Simulation summary

formula, symmetry, case, theory, volume [Å³ per atom]
WPt₂Ni, No. 47, -, DFT-r2SCAN, 14
W₂Cu₃Zn, No. 123, -, DFT-r2SCAN, 13
Ba2CdWO6, I4/m, at 6 GPa, MS-PBEl, 14
BaCa₂O₃, No. 71, -, MACE-MPA-0 (machine-learned potential), 17
Rb₂CaSnO₄, No. 10, -, mBEEF, 16
Hf₃RuCd₂, No. 123, -, DFT-r2SCAN, 20
ZrTaSi, P4/nmm, -, DFT-PBEsol, 18
Nb2V3Al, R-3m, -, PET-OMat-S (machine-learned potential), 15